DFT results

[DFT-PBE] tetragonal O4 Ta1 Ti1 (I41md), Co incorporated on the Ti sublattice (CoTi), on 1 of 6 sublattice sites: unit cell dimension a = 6.739 Å, c lattice constant = 6.040 Å, mean dopant-site bond length (CN = 6) = 2.117 Å, volume change per atom = -0.427 %